DFT results

When a La-on-Sr substitution (La$_{Sr}$) in monoclinic Sr$_2$VPO$_7$ (Cm, #8) (1 in 6) is calculated with r2SCAN, the total magnetization of the cell is 1 μB and the maximum local spin moment is 0.450 μB. When a (110)-oriented surface of tetragonal Ti$_3$WIr$_2$ (P4/mmm, #123) (8.8 Å film) is calculated with HSE06, the electronic DOS in a window of about ±0.2 eV centered on the Fermi energy is 0.592 states/eV per atom.